We ran r2SCAN with HSE06 band edges on a F vacancy in B6F2Li2O9 (space group Cc, #9) (on the 4a site, fractional coordinates 0.27, 0.36, 0.15) (remark: further charges may be stable) and found that its unpaired electrons (charge +1) is 0.00, its unpaired electrons (charge 0) is 1 and its unpaired electrons (charge -1) is 0.00. When a Ba3O9Sc4(01-12) slab (space group R-3m, #166) (BaO termination above O and, on the other side, O termination above Ba) is calculated with r²SCAN, the mean surface energy is 0.94 J/m² and the mean tensile surface stress averaged over directions is 1.3 N/m. We ran r²SCAN on the Ti-vacancy pair (Ti_In–V_In) in cubic indium oxide and found that its metastable transition level above valence band (0/-1) is 0.97 eV and its metastable transition level above valence band (-1/-2) is 0.91 eV. When the Al-Zn pair (Al_Sn–Zn_Sn) in rutile tin dioxide (space group P42/mnm, #136) is calculated with HSE (remark: the host may rearrange around Al_Sn–Zn_Sn(0); shallow levels aren't counted), the highest stable charge is 0 e. When ClPbS2Sb (space group P21/m, #11) is calculated with r2SCAN+rVV10, the volume is 27.0 Å³ per atom. We ran r2SCAN with HSE06 band edges on substitutional F on the O site in O6SnTa2 (space group C2/c, #15) (Wyckoff site 8f, x = 0.07, y = 0.08, z = 0.59, optimal growth conditions for forming this defect) (remark: further charges may be stable) and found that its formation energy with Fermi level in mid gap is 0.34 eV. When a half-Heusler titanium cobalt antimonide(110) slab (TiCoSb termination above TiCoSb, from the bulk band edges) is calculated with r²SCAN, the electron affinity is 3.37 eV. When ClI2Rh (space group C2/m, #12) is calculated with r2SCAN+rVV10, the layer ionisation energy is 6.02 eV, the layer electron affinity is 4.53 eV, the layer thickness between outermost nuclei is 3.01 Å, the layer spacing in the crystal is 6.39 Å and the shortest contact between layers is 3.93 Å. When a self-trapped hole (STH) in BaAl(BO3)F2 (BABF) (space group P-62c, #190) is calculated with r²SCAN, the trapping energy is 1.19 eV, the level above valence band is 2.91 eV, the distortion energy is 1.72 eV and the hopping barrier is 0.29 eV. When the (001) surface of Sr2Bi2O5 (space group P21/m) (ending in Bi over 2 O) is calculated with r²SCAN, the tensile surface stress averaged over directions is -0.1 N/m. When a Ba3Lu2O6(103) slab (space group I4/mmm, #139) (Ba termination above 2 O) is calculated with r²SCAN, the filled surface states above valence top is 0.38 eV, the empty surface states below conduction bottom is 0.61 eV and the tensile surface stress averaged over directions is 0.3 N/m. When Sn vacancy in BaAu2SnS4 (space group C2221) is calculated with r2SCAN+rVV10 with HSE06 band edges, the transition level above valence band (-2/-4) is 1.38 eV and the transition level below conduction band (-2/-4) is 0.10 eV. When the (20-1) surface of V3Te4 (space group C2/m) (ending in Te over VTe) is calculated with r²SCAN, the moment within spheres of topmost atoms (V) is 2.09 μB. When Ti4TaN4 (space group I4/m) is calculated with r²SCAN, the formation energy is -1.70 eV per atom. We ran r2SCAN with HSE06 band edges on H in an interstitial position in AlIn2N3 (space group Cmc21, #36) (growth conditions most conducive to defect formation) and found that its formation energy with Fermi level at valence band top (charge +1) is -0.37 eV and its formation energy with Fermi level at valence band top (charge 0) is 1.68 eV. We ran r²SCAN on the (20-23) surface of SmZnTl (space group P63/mmc) (ending in half a plane of Zn over Tl) and found that its work function is 3.79 eV.